DFT results

[r²SCAN+U] cubic Ni-I boracite (Ni3B7O13I): rate of change of the band gap with pressure = 11.0 meV/GPa, computed ∂Eg/∂(ln V) = -1.90 eV, computed change in the smallest direct energy gap per unit volumetric strain = -1.83 eV, d(log moment)/d(log volume) = 0.05, B = 172 GPa